DFT results

We ran OFR2 on NiGa2S4 (No. 12) (-4.5% uniaxial strain along [010], other dimensions held) and found that its largest single-site spin moment (m_max) is 1.239 μB.
When Sn3Pb3S2Se4 (No. 5) is calculated with GGA-PBEsol, the formation energy from the elements is -0.50 eV atom⁻¹.
We ran HSE06 on wurtzite BAs (No. 186) (+1% biaxial strain in the (10-10) plane, other dimensions held) and found that its computed band gap is 1.71 eV. In the lab, unstrained BAs (zincblende, F-43m) shows a band gap of 1.82 eV.
We ran GGA-PBEsol on Na2Cu2TiTe4 (No. 12) and found that its formation energy from the elements is -0.55 eV atom⁻¹.
When Al2PAs (No. 11) is calculated with r²SCAN, the v_L (polycrystal) is 6.718 km s⁻¹, the polycrystalline transverse sound velocity is 3.872 km s⁻¹ and the θ_D from the mean sound velocity is 454.0 K.
When Ruddlesden-Popper Sr3Fe2O6 (+1.5% shear strain between [001] and [110]) is calculated with r²SCAN (remark: not the ground state), the net spin moment is 0.86 Bohr magnetons per atom.
We ran r²SCAN on Ca2Pt2Sn (No. 71) (remark: without LO-TO splitting) and found that its maximum zone-center phonon frequency (no LO-TO splitting) is 204 cm⁻¹.
We ran HSE06 on LaCu2Sn3 (No. 191) (on the lattice of LaCu2Ga3) and found that its computed band gap is 0.00 eV.
We ran GGA-PBEsol on HfZrPdZn (No. 99) and found that its formation energy from the elements is -0.43 eV atom⁻¹.
When PtPbBiO6 (P312) is calculated with r²SCAN, the electronic density of states near the Fermi level (within about 0.2 eV) is 0.307 states/eV per atom.
We ran HSE06 on CaC2-II and found that its average distance from the Ca site to its 10 nearest neighbors is 2.792 angstrom.
We ran HSE06 on NbRu3 (No. 194) and found that its computed band gap is 0.00 eV. Experimentally, NbRu3 (phase not stated) has a band gap of 0 eV (a metal, no gap).